Simulation summary

MgNi2Sn in Fm-3m | r²SCAN | r2SCAN resistivity of a square wire of width 8 nm at 300 K 21.0 μΩ·cm
HgTaO3 in Amm2 | HSE | magnetic moment 0.09 μB per atom
monoclinic diarsenic tritelluride | HSE | computed E_g^dir 0.80 eV; vs observed: band gap 1.0 eV (monoclinic, 0 K)
Hg3Ga2Te5Br2 in Amm2 | r²SCAN with spin-orbit coupling | E_g (r2SCAN+SOC) 0.54 eV